Simulation summary

Task: estimate the r2SCAN meta-GGA result for ThCN in C2/m.
Answer: square root of the a-axis mean-square displacement of N at 298 K 0.078 Å, RMS atomic displacement (N, b axis, 298 K) 0.081 Å and rms vibrational amplitude of nitrogen in the c direction at 298 K 0.082 Å

Task: estimate the r²SCAN+U result for MnPtAsO6 in C2/c (T = 300 K).
Answer: lattice component of thermal conductivity (κ_l) 13 W/mK, k_L (no isotope scattering) 13 W/mK, lattice contribution to the thermal conductivity with 100 nm grains 7.7 W/mK, lattice thermal diffusivity (D_lat) 4.5 mm²/s, C_V per unit volume 2.88 MJ/(m³ K) and heat-capacity-weighted anharmonic linewidth (% of frequency) 1.0

Q: What does r²SCAN + spin-orbit coupling give for conduction-band electrons in Na2Mg(SeO4)2·2H2O in P-1?
A: The Seebeck coefficient S at T = 300 K and doping concentration 1e+18 cm⁻³ is -416 μV K⁻¹, the Seebeck coefficient S at T = 300 K and doping concentration 1e+19 cm⁻³ is -224 μV K⁻¹ and the Seebeck coefficient S at T = 300 K and doping concentration 1e+20 cm⁻³ is -75 μV K⁻¹.

Task: estimate the r²SCAN+U result for CoZrSbO6 in P42nm (T = 300 K).
Answer: lattice component of thermal conductivity (κ_l) 8.1 W/mK, k_L (no isotope scattering) 8.2 W/mK, lattice contribution to the thermal conductivity with 100 nm grains 5.5 W/mK, lattice thermal diffusivity (D_lat) 3.0 mm²/s, C_V per unit volume 2.71 MJ/(m³ K) and heat-capacity-weighted anharmonic linewidth (% of frequency) 2.0

Task: estimate the r²SCAN + spin-orbit coupling result for conduction-band electrons in BeSnAsP in I212121 (remark: The undoped crystal's own electrons and holes change the coefficient by 10 μV/K or more up to 10¹⁸ per cm³ at 900 K, and the second set's often at heavier doping and lower temperature too. Those values hang on the gap, and on giving electrons and holes the same relaxation time. r2SCAN usually makes a gap too narrow. HSE06 gives these bands a gap of 1.33 eV).
Answer: Seebeck coefficient S at T = 300 K and doping concentration 1e+18 cm⁻³ -448 μV K⁻¹, Seebeck coefficient S at T = 300 K and doping concentration 1e+19 cm⁻³ -255 μV K⁻¹, Seebeck coefficient S at T = 300 K and doping concentration 1e+20 cm⁻³ -96 μV K⁻¹ and Seebeck coefficient S at T = 300 K and doping concentration 1e+21 cm⁻³ -43 μV K⁻¹

Task: estimate the HSE06 + spin-orbit coupling result for conduction-band electrons in CdC4N2H4Cl2 in C2/m.
Answer: Seebeck coefficient S at T = 900 K and doping concentration 1e+18 cm⁻³ -706 μV K⁻¹, Seebeck coefficient S at T = 900 K and doping concentration 1e+19 cm⁻³ -507 μV K⁻¹, Seebeck coefficient S at T = 900 K and doping concentration 1e+20 cm⁻³ -310 μV K⁻¹ and Seebeck coefficient S at T = 900 K and doping concentration 1e+21 cm⁻³ -125 μV K⁻¹

Q: What does PBEsol+U give for Ba2NiWO6 in Fm-3m?
A: The wavenumber ν̃ of the most intense IR line is 307 cm-1, the highest infrared intensity among the vibrational modes is 4463 km/mol, the summed IR intensity ΣI_IR is 10212 km/mol and the highest polar longitudinal optical phonon frequency is 706 cm-1.

Q: What does r²SCAN+U and HSE06 give for BaMnFeF7 in P21/c?
A: The static dielectric constant is 10.7.

Q: What does r²SCAN+rVV10 give for ZnMoTeO6 in P21212?
A: The rate of change of the top mode's frequency with pressure is -1.7 cm-1/GPa, the Gruneisen parameter of the highest phonon mode is -0.11, the minimum mode Grüneisen parameter for frequencies at or above 50 cm-1 is -0.3 and the B is 64 GPa.

Task: estimate the r2SCAN meta-GGA result for K2Pb2O3 in I213.
Answer: wavenumber ν̃ of the most intense IR line 435 cm-1, highest infrared intensity among the vibrational modes 2866 km/mol, summed IR intensity ΣI_IR 5129 km/mol and highest polar longitudinal optical phonon frequency 619 cm-1

Q: What does r2SCAN meta-GGA give for ordered LaIn0.5Ga0.5O3 in P21/c?
A: The Fröhlich α (electrons) is 1.89, the polaron binding energy E_pol (electron) is 124 meV, the electron polaron effective mass is 0.73 mₑ and the effective LO phonon energy ħω_LO is 64 meV.

Task: estimate the r2SCAN meta-GGA result for Zr3NiO in Cmcm.
Answer: average self-force constant of Zr 158 N/m, average self-force constant of Ni 84 N/m and average self-force constant of O 140 N/m